Relaxed structures from a DFT study of C on O's site next to Ga on Al's site in Al2O3 (R-3c)

They can include metastable forms, forms that only their symmetry keeps from distorting, and reference structures, such as a clean host or a free molecule. Many lattices were held, and may come from another functional. Learned potentials proposed many of the starting structures, and made any amorphous part.

A supercell with the defect (75 Al, 1 C, 1 Ga and 113 O atoms, charge -1, net moment 1 μB), relaxed in HSE06:
190
Lattice="4.7596 10.9917 -4.3321 7.1393 -9.6178 -4.3321 -11.8989 -1.374 -4.3321" pbc="T T T"
Al -0.001 -0.005 -11.089
Al 0.004 -2.752 -10.599
Al -2.374 1.369 -10.591
Al 2.382 1.372 -10.596
O -3.111 -5.386 -9.75
O -0.918 -4.128 -9.757
O -3.093 -2.865 -9.765
O 1.652 -2.86 -9.751
O -0.715 -1.27 -9.784
O -3.306 0 -9.767
O 1.472 -0.007 -9.76
O -0.703 1.276 -9.793
O 1.655 2.854 -9.752
O 4.032 -1.259 -9.748
O 6.208 0.009 -9.735
O 4.026 1.264 -9.745
O -3.105 2.856 -9.749
O -0.923 4.118 -9.75
O -3.115 5.375 -9.747
Al -4.761 -5.498 -8.905
Al 0.001 -5.493 -8.907
Al -2.365 -1.361 -8.893
Al 2.389 -1.38 -8.906
Al 7.139 -1.368 -8.904
Al -4.755 2.744 -8.892
Al 0.002 2.742 -8.912
Al 4.754 2.748 -8.896
Al -2.393 6.859 -8.905
Al 0.033 0.003 -8.46
Al -4.761 -8.246 -8.429
Al -2.385 -4.121 -8.431
Al 2.38 -4.121 -8.423
Al -4.752 -0.003 -8.416
Al 4.764 0.004 -8.42
Al 9.519 0 -8.434
Al -2.377 4.113 -8.418
Al 2.38 4.112 -8.425
Al -4.76 8.242 -8.429
O -3.89 -1.437 -7.682
O -1.596 -0.073 -7.718
O -3.833 -9.622 -7.595
O -6.412 -8.355 -7.587
O -1.655 -8.355 -7.582
O -4.033 -6.766 -7.583
O 0.716 -6.747 -7.571
O -6.223 -5.505 -7.587
O -1.466 -5.495 -7.58
O 3.297 -5.473 -7.557
O -4.04 -4.251 -7.59
O 0.729 -4.232 -7.583
O 5.496 -4.223 -7.581
O -1.628 -2.653 -7.603
O -6.428 -2.646 -7.587
O 3.117 -2.634 -7.585
O 7.871 -2.635 -7.582
O 0.943 -1.376 -7.594
O 5.684 -1.374 -7.583
O 10.446 -1.377 -7.596
O -6.411 -0.115 -7.576
O 3.118 -0.111 -7.58
O 7.869 -0.112 -7.586
O -4.021 1.493 -7.583
O 0.757 1.492 -7.606
O 5.487 1.49 -7.577
O 10.249 1.485 -7.594
O -6.216 2.749 -7.578
O 3.307 2.749 -7.579
O 8.061 2.748 -7.58
O -1.438 2.752 -7.59
O -4.031 4.015 -7.588
O 0.736 4.014 -7.58
O 5.486 4.015 -7.57
O -6.409 5.607 -7.584
O -1.656 5.6 -7.575
O 3.109 5.602 -7.58
O -3.843 6.866 -7.584
O 0.918 6.853 -7.564
O -6.407 8.13 -7.597
O -1.662 8.121 -7.573
O -4.03 9.727 -7.584
Al -7.141 -6.875 -6.736
Al -2.385 -6.872 -6.739
Al 2.366 -6.848 -6.716
Al -4.778 -2.758 -6.749
Al 0.013 -2.743 -6.745
Al 4.764 -2.743 -6.738
Al 9.523 -2.744 -6.741
Al -2.303 1.332 -6.742
Al -7.133 1.377 -6.731
Al 2.387 1.372 -6.738
Al 7.142 1.373 -6.733
Al -4.758 5.488 -6.736
Al -0.003 5.495 -6.732
Al 4.759 5.498 -6.733
Al -2.382 9.615 -6.733
Al -4.765 -5.501 -6.257
Al -0.009 -5.493 -6.258
Al 4.757 -5.497 -6.255
Al -7.152 -1.382 -6.258
Al 2.383 -1.375 -6.257
Al 7.147 -1.37 -6.254
Al -9.523 2.748 -6.257
Al 4.766 2.749 -6.251
Al 0.025 2.767 -6.264
Al -2.379 6.874 -6.26
Al 2.375 6.876 -6.255
Al 7.137 6.866 -6.256
Al 2.378 -9.6 -6.243
Ga -2.403 -1.403 -6.169
Al -4.73 2.73 -6.239
O 4.031 -9.729 -5.409
O 1.636 -8.126 -5.387
O 6.407 -8.131 -5.421
O -0.924 -6.87 -5.412
O 3.834 -6.854 -5.392
O -3.112 -5.633 -5.413
O 1.642 -5.605 -5.406
O 6.412 -5.606 -5.417
O -5.523 -4.044 -5.418
O -0.73 -4.015 -5.413
O 4.038 -4.009 -5.41
O -3.365 -2.883 -5.409
O -8.078 -2.756 -5.416
O 1.486 -2.766 -5.421
O 6.22 -2.746 -5.417
O -10.252 -1.487 -5.417
O -5.538 -1.537 -5.402
O -0.622 -1.509 -5.409
O 4.032 -1.487 -5.418
O -7.879 0.109 -5.417
C -3.151 0.126 -5.425
O 1.665 0.117 -5.415
O 6.395 0.114 -5.438
O -10.444 1.374 -5.417
O -5.721 1.393 -5.399
O -0.842 1.42 -5.425
O 3.845 1.376 -5.411
O -7.883 2.644 -5.41
O 1.674 2.647 -5.42
O 6.411 2.638 -5.41
O -3.103 2.74 -5.405
O -5.486 4.235 -5.414
O 4.034 4.236 -5.411
O -0.712 4.253 -5.413
O -3.302 5.52 -5.409
O 1.467 5.5 -5.407
O 6.217 5.494 -5.412
O -0.728 6.766 -5.413
O 4.031 6.758 -5.421
O 6.406 8.349 -5.419
O 1.654 8.355 -5.409
O 3.835 9.618 -5.426
Al 4.756 -8.24 -4.575
Al -2.379 -4.156 -4.563
Al 2.386 -4.127 -4.571
Al -9.524 -0.002 -4.578
Al -0.007 0.027 -4.581
Al 4.764 -0.002 -4.574
Al 2.388 4.125 -4.569
Al -2.368 4.158 -4.568
Al 4.757 8.245 -4.581
Al -4.814 -0.028 -4.543
Al 2.375 -6.873 -4.08
Al -4.771 -2.772 -4.091
Al 4.756 -2.754 -4.094
Al 0.011 -2.744 -4.094
Al -7.148 1.386 -4.091
Al -2.454 1.426 -4.115
Al 2.385 1.376 -4.093
Al 0.01 5.502 -4.091
Al 4.766 5.493 -4.088
O -1.659 -2.857 -3.262
O -1.463 0.013 -3.264
O 3.111 5.386 -3.251
O 3.104 -5.385 -3.244
O 0.921 -4.122 -3.247
O 3.107 -2.864 -3.247
O -4.07 -1.296 -3.199
O 0.734 -1.26 -3.241
O -6.239 0.002 -3.241
O 3.3 -0.001 -3.249
O -4.064 1.298 -3.164
O 0.738 1.267 -3.244
O -1.657 2.875 -3.243
O 3.113 2.862 -3.246
O 0.925 4.122 -3.249
Al -2.393 -1.362 -2.426
Al 2.375 -1.376 -2.407
Al -0.006 2.747 -2.414
Al -0.004 -0.001 -1.937
